{"compound": "amorphous SiO2 (densified)", "system": "reaction Si-O + H2O → Si-OH + H-O of one molecule with one Si-O bond, lowest found in a search over such bonds", "method": "r2SCAN+rVV10", "remark": "this method missed its lab check on reaction energies; the glass is a bond-switching model", "reaction energy (from the free gas and the empty glass, negative if favourable) [eV]": -0.90}
{"compound": "reaction Al(CH3CH(CH3)O)(N(CH3)2)* → Al(CH3CH(CH3)O)* + N(CH3)2* on Al-terminated γ-TiAl(110)", "method": "rev-vdW-DF2", "remark": "this method puts whole depositions too far uphill", "reaction energy (each species adsorbed separately) [eV]": 0.58}
{"compound": "clean Si(001)-2×1 with rebonded SB steps", "system": "reaction AsH2C(CH3)3(g) → AsHC(CH3)3* + H* (dissociative adsorption) at the two atoms of the upper terrace's last dimer (bare Si and bare Si), 4.73 nm² cell", "method": "RPBE//r2SCAN+rVV10", "remark": "not checked against measurements; a bare dimer is flat rather than buckled in some state; a structure isn't fully relaxed; the steps were kept buckled, though a level form with spins is lower in some methods", "reaction energy (from the separated reactants to the product) [eV]": -1.51}
{"compound": "the reaction Rh(MeCp)* + H* → Rh* + MeCpH* on Rh(111)", "system": "MeCpH: 1-methylcyclopentadiene", "method": "optB88-vdW//rev-vdW-DF2", "remark": "this method puts whole depositions too far uphill", "reaction energy (each species adsorbed separately) [eV]": 0.73}
{"compound": "the reaction cyclo[CH2CH2CH2CH2CH2CH]* → cyclo[CH2CH2CH2CH2CHCH]* + H* on Mo(321)", "method": "optB88-vdW//rev-vdW-DF2", "remark": "not checked against measurements", "reaction energy (each species adsorbed separately) [eV]": -0.49}
{"compound": "dissociation of adsorbed Al(CH2CHCH2)I2 into adsorbed Al(CH2CHCH2)I and I on the Al/Ni-terminated NiAl(110) surface", "method": "rev-vdW-DF2", "remark": "this method puts whole depositions too far uphill; a bond is so stretched that an adsorbate may be little more than its pieces", "reaction energy (each species adsorbed separately) [eV]": -0.08}
{"compound": "dissociation of adsorbed CH3N(CH)CH3 into adsorbed CH3N(C)CH3 and H on Ru(0001)", "method": "RPBE//rev-vdW-DF2", "remark": "not checked against measurements", "reaction energy (each species adsorbed separately) [eV]": -0.70}
{"compound": "clean (001) surface of C54-TiSi2", "system": "reaction [C4H9S]* + HfCl4 → Cl* + [C4H9S]HfCl3 at a full inhibitor layer of butanethiol (bound by BuSH → C4H9S* + H*; 5.1 per nm²), 1.57 nm² cell", "method": "optB88-vdW//r2SCAN+rVV10", "remark": "not checked against measurements; other bonds change too; the slab has a lower form", "reaction energy (from the separated reactants to the adsorbed products) [eV]": 0.32, "reaction energy (from the separated reactants to the separated products) [eV]": 1.17}
{"compound": "wurtzite CoO(0001) with 5.7 bridging OH per nm² (a model of cobalt's native oxide)", "system": "reaction AcOH → OAc* + H* (by O-H scission; AcOH = acetic acid), 1.40 nm² cell", "method": "optB88-vdW//r2SCAN+rVV10", "remark": "not checked against measurements; this method nearly closes the oxide's gap", "reaction energy (from the separated reactants to the adsorbed products, with the surface annealed) [eV]": -1.71}
{"compound": "the reaction Zr(N(CH3)2)4* → Zr(CH3NCH2)(N(CH3)2)3* + H* on Si-terminated ZrSi2(021) (axes c < a < b)", "method": "r2SCAN+rVV10//rev-vdW-DF2", "remark": "this method puts whole depositions too far uphill", "reaction energy (each species adsorbed separately) [eV]": -0.92}
{"compound": "reaction of adsorbed WBr5 with adsorbed BH2 to form adsorbed WBr4 and BH2Br on W(110)", "method": "r2SCAN+rVV10//rev-vdW-DF2", "remark": "this method puts whole depositions too far uphill", "reaction energy (each species adsorbed separately) [eV]": -0.12}
{"compound": "dissociation of adsorbed N2O into adsorbed NO and N on Ir(111)", "method": "rev-vdW-DF2", "remark": "not checked against measurements", "reaction energy (each species adsorbed separately) [eV]": -1.36}
{"compound": "dissociation of adsorbed CH3C(CH2)NH2 into adsorbed CH3C(CH2)NH and H on Cu(111)", "method": "optB88-vdW//rev-vdW-DF2", "remark": "not checked against measurements", "reaction energy (each species adsorbed separately) [eV]": 0.35}
{"compound": "the reaction Ni(CH3N(CH3)CH2C(CH3)O)(dmap)* → Ni(dmap)* + CH3N(CH3)CH2C(CH3)O* on Ni/Si-terminated NiSi(111)", "system": "dmap: 1-dimethylamino-2-propoxide", "method": "rev-vdW-DF2", "remark": "this method puts whole depositions too far uphill", "reaction energy (each species adsorbed separately) [eV]": -1.84}
{"compound": "dissociation of adsorbed Co(CH3NC(CH3)NCH2) into adsorbed Co and adsorbed CH3NC(CH3)NCH2 on Co/Si-terminated CoSi(100)", "method": "rev-vdW-DF2", "remark": "this method puts whole depositions too far uphill", "reaction energy (each species adsorbed separately) [eV]": 0.20}
{"compound": "splitting of chemisorbed CH2C(CH2)N into adsorbed CH2C(CH)N and a hydrogen adatom on Si-terminated TaSi2(10-12)", "method": "RPBE//rev-vdW-DF2", "remark": "not checked against measurements", "reaction energy (each species adsorbed separately) [eV]": 0.31}
{"compound": "NbI5 + SiH3 → NbI4 + SiH3I reaction with all species adsorbed on Si-terminated NbSi2(10-12)", "method": "r2SCAN+rVV10//rev-vdW-DF2", "remark": "this method puts whole depositions too far uphill; the surface itself rearranges", "reaction energy (each species adsorbed separately) [eV]": -0.31}
{"compound": "elementary step CH2CCH2* → CH2CCH* + H* on the Si-terminated (011) surface of MnP-type RhSi (axes b < a < c)", "method": "optB88-vdW//rev-vdW-DF2", "remark": "not checked against measurements", "reaction energy (each species adsorbed separately) [eV]": 0.42}
{"compound": "TiN (100), bare", "system": "reaction RuCp2 → C10H9Ru* + H* (by C-H scission, with the H going to the surface's N; RuCp2 = bis(cyclopentadienyl)ruthenium), 1.16 nm² cell", "method": "RPBE//r2SCAN+rVV10", "remark": "not checked against measurements", "reaction energy (from the separated reactants to the adsorbed products) [eV]": 1.44}
{"compound": "clean Si(001)-2×1, strained by +1.5% in its plane", "system": "reaction As (adatom) + Si (top layer) → As (top layer) + Si (adatom) (an adatom's exchange into the top layer), 2.44 nm² cell", "method": "RPBE//r2SCAN+rVV10", "remark": "not checked against measurements; a bare dimer is flat rather than buckled in some state; on this stretched face a flat dimer may be lower", "reaction energy [eV]": -0.28}
{"compound": "the reaction Hf(N(CH3)2)3(NH2)* → Hf(N(CH3)2)3* + NH2* on Hf/N-terminated HfN(100)", "method": "RPBE//rev-vdW-DF2", "remark": "this method puts whole depositions too far uphill; the program warned about an electronic state", "reaction energy (each species adsorbed separately) [eV]": 0.64}
{"compound": "α-AlF3(01-12) with an added AlF3 monomer", "system": "ligand transfer F* + BCl3 → Cl* + BFCl2, which hands Cl to the added Al atom (originally bonded to 5 F; already with 2 Cl in place of as many F), 1.92 nm² cell", "method": "r2SCAN+rVV10", "remark": "not checked against measurements; a state may be metastable", "reaction energy (from the separated reactants to the separated products, in the surface's lowest form found) [eV]": -0.16}
{"compound": "clean Ge(001)-(2×1) apart from the reaction site", "system": "reaction PH2* → PH* + H* (decomposition of an adsorbed fragment; the group's H moves to a surface Ge atom that is three or more bonds from its site, and its P atom bonds to a surface Sn atom that is bonded to its site) at the two atoms of one dimer (Ge-PH2 and Sn-H), 2.56 nm² cell", "method": "r2SCAN+rVV10", "remark": "not checked against measurements", "reaction energy [eV]": 0.05}
{"compound": "the reaction CoO(Me-amd)* → Co(Me-amd)* + O* on Co(0001)", "system": "Me-amd: N,N'-dimethylacetamidinate", "method": "r2SCAN+rVV10//rev-vdW-DF2", "remark": "this method puts whole depositions too far uphill", "reaction energy (each species adsorbed separately) [eV]": 0.34}